Calculated properties

BN in No. 216, Co(B), charge 0, spin 1, about Cs symmetry, nucleus: B with 4 N at 1.53 to 1.58 Å, 2.6 Å from the atom with the most spin, mean of 2 alike / PBEsol on HSE06 geometries (remark: the sign means little, as η is near 1) / ¹¹B quadrupolar coupling constant CQ: 0.20 MHz